With r²SCAN, we obtain for a (001) slab of SmZn₂Al₂ (#139) (terminated by half a plane of Sm, with Zn beneath) a vacuum work function of 2.92 eV.